germanium-I, Sn substitutional, neutral charge state, defect density 1×10²⁰ cm⁻³ | PBEsol (partly with r2SCAN force constants) + T-matrix and Boltzmann transport (remark: the same calculation in r2SCAN missed its lab check; the host's gap nearly or wholly closes in this functional) | lattice thermal conductivity κ_L at 200 K 61.6 W/(m K) | lattice thermal conductivity κ_L at 400 K 30.5 W/(m K) | lattice thermal conductivity κ_L at 600 K 19.8 W/(m K)
clean amorphous Al2O3, surface Al atom (bonded to 4 O, and to F of the adsorbate; 2.4 Å below the adsorbate-free surface's top heavy atom) beside intact adsorbed HF, surface coverage 0.90 nm⁻² | PBEsol ΔSCF on r2SCAN+rVV10 geometries (remark: its lab check passed, but had no case like this; one small patch, and a learned potential made the glass; at best metastable, as a reacted form is lower) | Al 2p3/2 core-level shift with respect to the substrate line 0.55 eV
amorphous InGaO_x (In/Ga = 1/2), In atom (bonded to 4 O at 2.05 to 2.12 Å), pristine structure from quench run 1 | HSE06 on r2SCAN geometries (remark: such values missed their lab check, which had only other elements; a learned potential made the glass) | C_Q (e²qQ/h) of ¹¹⁵In -254 MHz
amorphous In-Ga-Zn-O (In:Ga:Zn = 1:2:1), O atom (bonded to 2 In and 1 Ga at 1.83 to 2.13 Å), pristine structure from quench run 2 | LAK on r2SCAN geometries (remark: such values missed their lab check; a learned potential made the glass) | ¹⁷O quadrupole coupling C_Q (eQV_zz/h) 4.62 MHz
rutile TiO2 codoped with 2 Zn_Ti and 4 Ta_Ti per 12 f.u., lowest arrangement found, stress-free, space group Cmm2 | HSE06 on r2SCAN+rVV10 geometries (remark: not checked against measurements) | computed E_gap 3.93 eV
Ti substituting for Si at the metastable form of the coincidence interface of C54 TiSi2(001) with N-terminated wurtzite AlN(000-1), a single antisite atom per 0.79 nm², 4:9 in-plane cell ratio, misoriented by 0.1°, AlN strained 2.5%/1.9%, shortest axis taken as a and longest as c | DFT (PBEsol) (remark: the same calculation in r2SCAN missed its lab check; an idealized interface, with no sites tried inside the AlN; the clean interface may be only metastable; the fracture surfaces are metastable; the conductor would break within itself first) | work-of-separation change per antisite atom, Rice–Wang, TiSi2 fracture surface (embrittling if negative) 0.49 eV
amorphous In-Ga-Zn-O (In:Ga:Zn = 2:1:1), In atom (bonded to 6 O; 2.59 Å from the defect) at interstitial H (charge -1; as a hydroxyl; nearest metals Zn at 2.4 Å, Zn at 2.5 Å, In at 2.6 Å, In at 2.8 Å and In at 3.0 Å) | DFT (r2SCAN) (remark: not checked against measurements; a learned potential made the glass; metals trap two of the electrons, and in HSE06 such forms are almost never as stable as charge +1; without the cell's charged background, about 0.2 eV higher per unit of positive charge; with the core hole its sign may differ) | initial-state chemical shift of the In 1s binding energy from its mean in the defect-free film 0.13 eV | initial-state ΔBE(In 1s) vs. the same atom without the defect -0.06 eV
a-InGaZnO4 (cooling rate 270 K/ps), In atom (with a share of the trapped electrons; neighbours O at 2.11, 2.15, 2.17 and 2.18 Å; nearest metal Ga at 3.03 Å; 1.98 Å from the defect) at an O vacancy (charge 0; the missing O was bonded to 2 In and 1 Ga; nearest metals Ga at 1.7 Å, In at 2.0 Å, In at 2.5 Å, Zn at 2.9 Å and In at 3.0 Å) | LAK ΔSCF on r2SCAN geometries (remark: not checked against measurements; a learned potential made the glass) | In 3d core-level shift (CLS) from the mean In binding energy in the pristine film -0.32 eV
Cu2O(100) with 5.6 bridging OH per nm² (a model of copper's native oxide), reaction O-H* + Hf(NMe2)4 → O-Hf(NMe2)3* + HNMe2 (Hf(NMe2)4 = tetrakis(dimethylamido)hafnium) at a full inhibitor layer of 3-hexyne (bound by hexyne + H* → C6H11*; 2.8 per nm²), less one molecule per cell,, 1.43 nm² cell, gas at 10 Pa | transition-state theory on HSE06-D3(BJ)//r2SCAN+rVV10 (remark: not checked against measurements; with estimated vibrations) | log10 of the net rate per site in s⁻¹ at 150 °C, ignoring competing reactions -4.7 | log10 of the net rate per site in s⁻¹ at 250 °C, ignoring competing reactions -5.0 | log10 of the net rate per site in s⁻¹ at 350 °C, ignoring competing reactions -5.3
rhodium metal [Fm-3m, No. 225], stretched along [111] with all other stress components relaxed to a constant 8 GPa hydrostatic pressure, stress and strain in excess of their hydrostatic values | DFT (r2SCAN) (remark: run without spin, though a magnetic state lies lower at the highest stress) | strain enthalpy at 1% tensile strain 2.2 meV/atom | strain enthalpy at 2.5% tensile strain 13.1 meV/atom | strain enthalpy at 5% tensile strain 49.3 meV/atom | strain enthalpy at 7.5% tensile strain 103.6 meV/atom
gas-phase dissociative ionization e⁻ + As(vinyl)2 → As(vinyl) + C2H3⁺ + 2 e⁻ | B2GP-PLYP-D3(BJ)//ωB97X-D3(BJ) (remark: not checked against measurements) | thermochemical threshold E_th(0 K) 11.63 eV
isolated neutral Zr–Te atom pair, lowest-energy electronic state found | scalar-relativistic r2SCAN | HOMO energy at 0.35 Å -4.40 eV | HOMO energy at 0.4 Å -4.00 eV | HOMO energy at 0.45 Å -3.71 eV | HOMO energy at 0.5 Å -4.60 eV | HOMO energy at 0.6 Å -4.67 eV | HOMO energy at 0.7 Å -4.36 eV
(La, Ta)-codoped t-HfO2 (P42/nmc) with dopants on 6.25% and 6.25% of cation sites, respectively, epitaxially strained to the (001) plane of the polar phase at 0% biaxial strain, in its own lowest-energy orientation, single Hf28La2Ta2O64 SQS | r2SCAN+rVV10 (remark: the tetragonal cell is distorted, and is tetragonal only on average) | density (ρ) 10.198 g cm⁻³ | effective polar phonon frequency 246 cm⁻¹
CH3 adsorbed on Al-terminated Al3Ti(110) | optB88-vdW//rev-vdW-DF2 (remark: the same calculation in rev-vdW-DF2 missed its lab check) | chemisorption or physisorption energy (negative if bound) -1.95 eV | ΔE_form (ref. CH4(g) and H2(g)) 0.46 eV
gas-phase reaction e + SnH2(OH) → OH⁺ + SnH2 + 2e | B2GP-PLYP-D3(BJ)//ωB97X-D3(BJ) (remark: not checked against measurements) | thermochemical threshold E_th(0 K) 15.64 eV
amorphous MoO3 with 4.1 OH per nm² (a model of molybdenum's native oxide), carrying the product of Mo(CO)6 → Mo(CO)5* + CO, reaction Mo(CO)5* + H2 → Mo(CO)5(H2) (which leaves the surface), 1.46 nm² cell | rev-vdW-DF2//r2SCAN+rVV10 (remark: not checked against measurements; from a constrained structure, not a true saddle; one patch of a glass that a learned potential made; the precursor's own reaction is doubtful) | barrier height measured from the adsorbed state 0.66 eV | apparent activation energy relative to the separated reactants 0.54 eV